We ran GGA-PBEsol on ZnInAlS4 [I-4] (-1.5% biaxial strain in the (100) plane) and found that its strain energy per atom is 1.993 meV per atom and its half-trace of the in-plane stress tensor (compression negative) is -0.990 GPa.